Simulation summary

At the r2SCAN level, SrAu₂F₈ (space group I422) shows a field gradient Vzz (Au) of -22.7 ×10²¹ V/m² and a field gradient's asymmetry (Au) of 0.03.
At the r2SCAN level, Gd₃Mg₃Hg₂Zn (space group P6̄2m) shows a field gradient Vzz (Hg) of 15.0 ×10²¹ V/m², a field gradient's asymmetry (Hg) of 0.26, a quadrupole coupling size (Hg) of 141 MHz and a highest NQR line (Hg) of 71.1 MHz.